First-principles data

Task: estimate the r²SCAN result for Hg2Pt2Ga [P4/mbm, no. 127].
Answer: volume per atom 18.6 Å^3/atom

Q: What does r²SCAN give for CdHfPd2 [Fm-3m, no. 225]?
A: The compression modulus is 154 GPa.

Q: What does GGA-PBEsol give for BaV5O8 [P4/m, no. 83]?
A: The volume per atom is 10.5 Å^3/atom.

Q: What does HSE give for MnS2 [Fd-3m, no. 227] (remark: doubtful: it includes the strain energy of another functional's geometry)?
A: The ΔH_f is -0.52 eV/atom.
Experiment gives MnS2 (hauserite, Pa-3) a formation enthalpy of -223.8 kJ/mol (298.15 K).

Task: estimate the rVV10 result for C20H28Cl2O4 [P2_1/c, no. 14] (remark: doubtful).
Answer: hole effective mass (harmonic mean over directions) 5.349 m_e

Task: estimate the SG4 result for Ba3ZnSe4 [R-3c].
Answer: hole effective mass (harmonic mean over directions) 0.498 m_e

Task: estimate the r²SCAN result for NiMoF6 [R-3, no. 148] (-1.2% uniaxial strain along [0001]).
Answer: magnetic moment 0.00 μ_B/atom

Q: What does HSE give for Sr2IrAl2 [C2/m, no. 12] (on the lattice of Sr2IrGa2)?
A: The calculated bandgap is 0.00 eV.

Q: What does r²SCAN give for LaGaO3 [Imma]?
A: The G_VRH is 65.21 GPa, the E_VRH is 175.2 GPa, the Poisson's ratio (Voigt–Reuss–Hill average) is 0.343, the polycrystalline longitudinal sound velocity is 6.150 km/s and the isotropic aggregate V_S is 3.003 km/s.

Task: estimate the HSE result for Zr4Pt2NiPd [Pm] (+1.6% biaxial strain in the (001) plane, other dimensions held).
Answer: calculated bandgap 0.00 eV

Task: estimate the r²SCAN result for Ti4RuFe3 [I4/mmm, no. 139] (-0.75% biaxial strain in the (001) plane).
Answer: calculated bandgap 0.00 eV

Task: estimate the SCAN result for YAP (YAlO3) (+0.5% biaxial strain in the (001) plane).
Answer: calculated E_g (direct) 6.400 eV